Calculated properties

crystal  system  functional  remark  QTAIM charge of the reacting O atom at the transition state [e]  QTAIM charge of the reacting H atom at the transition state [e]  QTAIM charge of the reacting Ru atom at the transition state [e]  QTAIM charge of the reacting C atom at the transition state [e]
OH-terminated amorphous SiO2 (4.1 OH nm⁻²)  reaction O-H* + Ru(chd)(CO)3 → O-Ru(CO)3(chd·H)* (Ru(chd)(CO)3 = tricarbonyl(1,3-cyclohexadiene)ruthenium) at a full inhibitor layer of (dimethylamino)trimethylsilane (bound by SiMe3(NMe2) + H* → SiC3H9* + C2H7N; 2.8 per nm²), less one molecule per cell,, 1.45 nm² periodic slab model  r2SCAN+rVV10  one patch of a glass that a learned potential made; the slab has a lower form  -1.51  0.29  0.97  -0.19